Calculated properties

* amorphous HfO2 surface with an OH density of 6.7 nm⁻², reaction O-[C5H10F3Si]* + Hf(NMe2)4 → O-Hf(NMe2)3* + [C5H10F3Si]NMe2 (Hf(NMe2)4 = tetrakis(dimethylamido)hafnium) at a full inhibitor layer of (dimethylamino)dimethyl(3,3,3-trifluoropropyl)silane (bound by SiMe2(C2H4CF3)(NMe2) + H* → SiC5H10F3* + C2H7N; 1.7 per nm²), 1.19 nm² supercell, gas pressure 10 Pa: transition-state theory on HSE06-D3(BJ)//r2SCAN+rVV10 (remark: not checked against measurements; an unconfirmed saddle; one patch of a glass that a learned potential made; other bonds change too; with estimated vibrations) log10 k_fwd (k_fwd in s⁻¹, adsorbed reactant) at 250 °C -7.1
* pristine (100) surface of TiN, reaction C4H4N* + H2 → pyrrole + H* at a full inhibitor layer of pyrrole (bound by pyrrole → C4H4N* + ½ H2; 3.9 per nm²), surface cell area 1.78 nm²: RPBE//r2SCAN+rVV10 (remark: r2SCAN+rVV10 missed its lab check on layers' densities and losses; a lower path may exist) energy of the transition state with respect to the separated reactants 1.48 eV
* clean Cu(111), reaction HfCp(OMe)3 → Hf(C5H5)(OMe)2* + OMe* (HfCp(OMe)3 = (cyclopentadienyl)trimethoxohafnium) at a full inhibitor layer of butanethiol (bound by BuSH → C4H9S* + ½ H2; 6.1 per nm²), surface cell area 1.48 nm²: rev-vdW-DF2//r2SCAN+rVV10 (remark: not checked against measurements; a surface atom is drawn up, over an unknown barrier; from a constrained structure, not a true saddle) energy of the transition state with respect to the separated reactants 3.63 eV, reaction barrier from the adsorbed state 4.02 eV, TS energy on the inhibited surface relative to that on the uninhibited surface, each at its best site 3.79 eV
* clean W(110), tris(cyclopentadienyl)lanthanum adsorbed on a full inhibitor layer of butanethiol (bound by BuSH → C4H9S* + ½ H2; 6.1 per nm²), surface cell area 1.48 nm²: rev-vdW-DF2//r2SCAN+rVV10 (remark: not checked against measurements) ΔE_ads for the molecularly adsorbed state (negative = stable) -0.54 eV
* clean Ru(0001), reaction Mn(EtCp)2 → C14H17Mn* + H* (by C-H scission; Mn(EtCp)2 = bis(ethylcyclopentadienyl)manganese), 1.01 nm² supercell, gas pressure 10 Pa: transition-state theory on rev-vdW-DF2//r2SCAN+rVV10 (remark: this method missed its lab check on sticking probabilities; crowded by its periodic images; other bonds change too) log10 of the reverse rate constant in s⁻¹ at 250 °C 4.4
* amorphous Al2O3 surface with an OH density of 7.2 nm⁻², reaction O-H* + Si(nPr)Cl3 → O-Si(nPr)Cl2* + HCl (Si(nPr)Cl3 = trichloro(propyl)silane), 1.11 nm² supercell, gas pressure 10 Pa: transition-state theory on HSE06-D3(BJ)//r2SCAN+rVV10 (remark: r2SCAN+rVV10 missed its lab check on sticking probabilities; a lower path may exist; an adduct forms first, over the path's highest saddle; includes a surface proton's move; one patch of a glass that a learned potential made; other bonds change too; the slab has a lower form) base-10 logarithm of the per-site net rate in s⁻¹ at 150 °C, assuming no competing reactions 4.2, base-10 logarithm of the per-site net rate in s⁻¹ at 250 °C, assuming no competing reactions 3.4, base-10 logarithm of the per-site net rate in s⁻¹ at 350 °C, assuming no competing reactions 2.6, base-10 logarithm of the per-site net rate in s⁻¹ at 450 °C, assuming no competing reactions 1.9
* clean Mo(110), reaction [C7H5O2]* + MoO2Cl2 → Cl* + [C7H5O2]MoO2Cl* at a full inhibitor layer of benzoic acid (bound by PhCOOH → C7H5O2* + ½ H2; 2.0 per nm²), surface cell area 1.54 nm²: optB88-vdW//r2SCAN+rVV10 (remark: not checked against measurements) reaction energy with the products still adsorbed, referenced to the separated reactants -1.04 eV
* amorphous SiO2 surface with an OH density of 4.1 nm⁻², reaction C4H7O2* + H2 → nPrCOOH + H* at a full inhibitor layer of butanoic acid (bound by nPrCOOH + OH* → C4H7O2* + H2O; 3.4 per nm²), 1.45 nm² supercell, gas pressure 10 Pa: transition-state theory on HSE06-D3(BJ)//r2SCAN+rVV10 (remark: r2SCAN+rVV10 missed its lab check on layers' densities and losses; one patch of a glass that a learned potential made; the slab has a lower form) Arrhenius activation energy for product desorption into the gas phase at 250 °C 0.73 eV, log10 of the first-order rate constant for desorption of the gaseous product in s⁻¹ at 250 °C 10.6
* NH2/H-terminated Si(100)-(2×1) (one of each per dimer, all NH2 on the same side of the dimer row), tetrakis(ethylmethylamido)hafnium adsorbed, 1.18 nm² supercell, gas pressure 10 Pa: transition-state theory on ωB97M-V//r2SCAN+rVV10 (remark: not checked against measurements; crowded by its periodic images) log10 of the fractional coverage of physisorbed or chemisorbed intact molecules in equilibrium with the gas at 250 °C, not counting reactions -7.3
* Mo native oxide (a-MoO3 model, OH density 4.1 nm⁻²) versus a-SiO2 (OH density 4.1 nm⁻²), initial uptake of (1-ethyl-1,4-cyclohexadiene)(ethylbenzene)ruthenium with no inhibitor, precursor gas at 10 Pa: transition-state theory on optB88-vdW//r2SCAN+rVV10 (no better than guessing on published processes) (remark: r2SCAN+rVV10 missed its lab check on sticking probabilities; first steps on ideal surfaces, not a film's selectivity; one patch of a glass that a learned potential made; the limits are for a further step that takes 1 s or no time; the reference surface relaxed to a lower form; the slab has a lower form; this approach missed its lab check on selectivity; uptake on SiO2 is rough; uptake on oxidised Mo may be too high) log₁₀ of uptake rate on oxidized Mo over SiO2 (lower limit, 250 °C) 0.0, log₁₀ of uptake rate on oxidized Mo over SiO2 (lower limit, 350 °C) 0.0, log10(r_ox-Mo/r_SiO2) upper bound (250 °C) 4.6, log10(r_ox-Mo/r_SiO2) upper bound (350 °C) 5.8
* clean c-TaN(100), distorted, reaction [C5H4N]* + MoO2Cl2 → Cl* + [C5H4N]MoO2Cl* at a full inhibitor layer of pyridine (bound by pyridine → C5H4N* + ½ H2; 5.2 per nm²), surface cell area 1.54 nm²: optB88-vdW//r2SCAN+rVV10 (remark: not checked against measurements; the ideal slab's distortion is peculiar to this cell; the reference layer relaxed to a lower form) reaction energy with the products still adsorbed, referenced to the separated reactants 1.72 eV
* amorphous WO3 with 4.1 OH per nm² (a model of tungsten's native oxide), carrying the product of O-H* + Mo(cht)(CO)3 → O-Mo(CO)3(cht·H)*, reaction Mo(CO)3(cht·H)* + H2 → Mo(CO)2(cht·H)(H2)* + CO, 1.46 nm² cell: ωB97M-V//r2SCAN+rVV10 (remark: not checked against measurements; one patch of a glass that a learned potential made; the precursor's own reaction is doubtful) energy of the separated products relative to the separated reactants 0.56 eV
* amorphous InGaZnO4 surface with an OH density of 6.9 nm⁻², reaction [C6H5N]H* + Ru(EtCp)2 → [C6H5N]Ru(EtCp)* + EtCpH (Ru(EtCp)2 = bis(ethylcyclopentadienyl)ruthenium) at a full inhibitor layer of aniline (bound by aniline + OH* → C6H6N* + H2O; 4.3 per nm²), less one molecule per cell,, 1.16 nm² supercell, gas pressure 10 Pa: transition-state theory on rev-vdW-DF2//r2SCAN+rVV10 (remark: not checked against measurements; a higher saddle may lie on the way; crowded by its periodic images; one patch of a glass that a learned potential made; the slab has a lower form; with estimated vibrations) log10 k_fwd (k_fwd in s⁻¹, adsorbed reactant) at 250 °C -26.1
* hydroxyl-covered hexagonal La2O3(0001) (OH coverage 10.0 nm⁻²), reaction O-H* + Ru(EtCp)2 → O-Ru(EtCp)* + EtCpH (Ru(EtCp)2 = bis(ethylcyclopentadienyl)ruthenium) at a full inhibitor layer of aniline (bound by aniline + OH* → C6H6N* + H2O; 3.3 per nm²), less one molecule per cell,, surface cell area 1.20 nm²: r2SCAN+rVV10 (remark: the slab has a lower form; the surface has many forms, and lower ones may exist) atoms-in-molecules (AIM) charge of the reacting O atom at the transition state -1.20 e, atoms-in-molecules (AIM) charge of the reacting H atom at the transition state 0.33 e, atoms-in-molecules (AIM) charge of the reacting Ru atom at the transition state 0.83 e, atoms-in-molecules (AIM) charge of the reacting C atom at the transition state -0.18 e
* pristine Si–Co–Si trilayer-terminated CoSi2(111), reaction Hf(NMe2)4 → Hf(NMe2)3* + NMe2* (Hf(NMe2)4 = tetrakis(dimethylamido)hafnium) at a full inhibitor layer of butanethiol (bound by BuSH → C4H9S* + H*; 3.6 per nm²), 1.10 nm² supercell, gas pressure 10 Pa: transition-state theory on rev-vdW-DF2//r2SCAN+rVV10 (remark: not checked against measurements; a surface atom is drawn up, over an unknown barrier; from a constrained structure, not a true saddle; the final products' energy is unknown; with estimated vibrations) base-10 logarithm of the per-site net rate in s⁻¹ at 150 °C, assuming no competing reactions -64.3, base-10 logarithm of the per-site net rate in s⁻¹ at 250 °C, assuming no competing reactions -53.5, base-10 logarithm of the per-site net rate in s⁻¹ at 350 °C, assuming no competing reactions -46.2
* clean Pt(111), tetrakis(dimethylamido)hafnium adsorbed on a full inhibitor layer of butanal (bound by butanal → C4H7O* + ½ H2; 5.4 per nm²), less one molecule per cell,, surface cell area 1.67 nm²: r2SCAN+rVV10 (remark: not checked against measurements; the reference layer relaxed to a lower form) ΔE_ads for the molecularly adsorbed state (negative = stable) -0.79 eV